Calculated properties

With DFT-LDA, we obtain for Hf2V3NbN6 in P-6m2, no. 187 (with the lattice vectors of Hf2Ta3NbN6) a calculated electronic band gap of 0.00 eV. Experiment gives MgSnO3 (phase not stated) an optical gap of 3.38 eV (film, direct allowed, spray-deposited from 1:1 Mg:Sn solution, annealed at 500 C, Tauc plot). Calculations on magnesium metastannate in P21/m, no. 11 (under biaxial strain of +3% in the (001) plane, other dimensions fixed) with DFT (r2SCAN) yield a calculated electronic band gap of 2.20 eV.